First-principles data

- tetragonal AgPN₂ in I-42d: r2SCAN+rVV10 mass per unit volume 6.33 g/cm³, E_hull (compound itself excluded from the hull) 86 meV per atom, energy of cohesion 4.30 eV per atom
- cinnabar-type HgSe in P3221, (10-12) surface: r²SCAN surface energy γ 0.19 J m-2